When a Bi dopant on a Cd site (Bi_Cd) in cadmoselite (CdSe) is calculated with DD-RSH-CAM (remark: a further charge may be stable), the minimum stable charge state is 0.00 e.
When a Sn dopant on a Mg site (Sn_Mg) in ordered Mg0.75Cd0.25Te [P-43m] (alloy with an ordered atomic arrangement) is calculated with DD-RSH-CAM (remark: a charge may not be stable), the minimum stable charge state is -2 e.
When a Gd dopant on a Mo site (Gd_Mo) in 2H-MoSe2 is calculated with HSE (remark: a charge may not be stable; not checked against measurements), the minimum stable charge state is -3 e.
We ran r²SCAN with HSE06 band edges on a Br dopant on an O site (Br_O) in C-type Sc2O3 (remark: a further charge may be stable; this method missed its lab check) and found that its minimum stable charge state is -1 e.
When a K interstitial defect (K_i) in zinc blende BP is calculated with HSE (remark: a lower state may be missing; a charge may not be stable; the carriers may be the host's own; a further charge may be stable; this method missed its lab check), the minimum stable charge state is 0.00 e.